Simulation summary

When Y at the Σ13 (431) symmetric tilt grain boundary about [1̄11] in bcc Mo (segregation site: most open Mo, boundary area per solute atom = 1.01 nm²) is calculated with r²SCAN (remark: this method missed its lab check), the energy of the segregated solute minus that of the solute on a substitutional site in bulk Mo is -1.67 eV.